DFT results

At the DD-PBE0 on HSE06 geometries level, W_Si in zinc-blende SiC (3C polytype, charge +1, spin 1/2, about D2d symmetry, nucleus: C with 3 Si at 1.89 to 1.91 Å and 1 W at 1.99 Å, 1.99 Å from the atom with the most spin, mean of 4 alike) shows a carbon-13 contact hyperfine coupling of -13.8 MHz, a b(¹³C) (where A∥ = a + 2b) of 1.52 MHz and a Voronoi spin population of the atom of 0.026 electrons.
According to HSE, the Mg_C–Al_C complex in C in Fd-3m (charge 0, spin 1/2, about Cs symmetry, nucleus: C with 4 C at 1.53 to 1.55 Å, 2.43 Å from the atom with the most spin, mean of 2 alike) has a carbon-13 contact hyperfine coupling of 10.6 MHz, a b(¹³C) (where A∥ = a + 2b) of 2.72 MHz, a Voronoi spin population of the atom of 0.019 electrons, a site-projected net spin of s character (PAW sphere) of 0.002 electrons and a l = 1 component of the spin population in the atom's PAW sphere of 0.013 electrons.